First-principles data

[PET-OMat-S (machine-learned potential)] WVN2 in Imm2: compression modulus = 365 GPa
[PET-OMat-S (machine-learned potential)] SnSi9C2 in Cm: compression modulus = 99 GPa